DFT results

Task: estimate the DD-RSH-CAM result for Mn on Ga's site in CuAu-ordered GaAlAs2 in P-4m2 (an ordered alloy) (remark: may be too deep; less sure for a partly filled d or f shell; this method missed its lab check).
Answer: (−/0) defect level above the top of the valence band 0.31 eV and (−/0) defect level below the bottom of the conduction band 1.73 eV

Q: What does r²SCAN give for interstitial O next to interstitial O in 4H-SiC in P63mc (in its lowest form at each charge) (remark: not checked against measurements)?
A: The (2−/0) defect level above the top of the valence band is 1.89 eV, the pressure coefficient of ε(0/-2) − E$_{V}$ is 3 meV/GPa and the d[E$_{C}$ − ε(0/-2)]/dP is -1 meV/GPa.